DFT results

When a free-standing 2D crystal of WS2 (tungsten(IV) sulfide) is calculated with r²SCAN+rVV10, the electron affinity is 4.0 eV. We ran HSEsol on a sheet of InGaSeTe (two layers, turned 180°, Te over a hollow) (remark: doubtful) and found that its electron affinity is 4.5 eV.